[HSE06 hybrid DFT] Ti3TaGe2 (space group No. 164): calculated band gap = 0.00 eV
[rev-vdW-DF2] Ga5NP4 (space group R3m): volume = 19.0 Å³ per atom